{"formula": "hydroxylated (101) surface of α-cristobalite SiO2, 4.9 OH nm⁻², all single silanols", "case": "reaction O-TaCl4* + SiH4 → O-TaHCl3* + SiH3Cl (ligand swap with a co-reactant; following O-H* + TaCl5 → O-TaCl4* + HCl; the grafted Ta is bonded to one O and one OH of the surface), periodic surface cell, 1.63 nm²", "xc": "r²SCAN+rVV10", "remark": "not checked against measurements", "forward reaction barrier from the adsorbed state [eV]": 1.03, "transition-state energy relative to the separated reactants [eV]": 0.76, "Ea,rev (from adsorbed products) [eV]": 0.47, "max(Ej − Ei) over all states i and later states j of the reaction path, including the desorbed state [eV]": 1.03}